Calculated properties

Formula, Space group, Method, Remark, Heat of formation [eV/atom], observed
trigonal CSi3, P3m1, PBEsol, -, 0.27, -
hexagonal Sn2Ag2Co, P-6m2, PBE, doubtful: it includes the strain energy of another functional's geometry, 0.13, -
rhombohedral AlIn2BO6, R32, PBE, -, -1.99, -
orthorhombic BiK4SbO5, Amm2, MACE-MPA-0 (machine-learned potential), -, -1.46, -
monoclinic Si7C6Ge, Cm, r²SCAN+rVV10, doubtful: it includes the strain energy of another functional's geometry, -0.11, -
monoclinic ZnCd4MgSe3S3, Pm, PBE, doubtful: it includes the strain energy of another functional's geometry, -0.74, -
monoclinic nickel phosphorus trisulfide, C2/m, SevenNet-0 (machine-learned potential), not the ground state; doubtful: it includes the strain energy of another functional's geometry, -0.21, -
alpha-TiNI, Pmmn, PBE+rVV10L, doubtful: it includes the strain energy of another functional's geometry, -1.33, -
NaCl-type barium selenide, -, r²SCAN+D3(BJ), -, -2.38, formation enthalpy -89 kcal/mol (298.15 K)
CsI, Fm-3m, PET-OMAD-S (machine-learned potential), -, -1.67, CsI (Pm-3m): formation enthalpy -346.6 kJ/mol (298 K)
SnPtS4, P2/m, LDA, doubtful: it includes the strain energy of another functional's geometry, -0.55, -
tetragonal PbZrSrBaO6, P4_2/mmc, MACE-MPA-0 (machine-learned potential), -, -2.58, -